Computed values

The etch step (*Si)3Si• + SF4(g) → (*Si)3SiF + SF3(g) (the dangling bond taking F from SF4) on hydrogen-terminated silicon (111) with one Si-H bond per top-layer atom (cell area 1.15 nm²) was studied in r2SCAN+rVV10, where its ΔZPE‡ (relative to the adsorbed state) equals -0.04 eV, its ΔE_ZPE of the transition state vs. separated reactants equals -0.03 eV and its ZPE(adsorbed reactant state) − ZPE(separated reactants) equals 0 eV.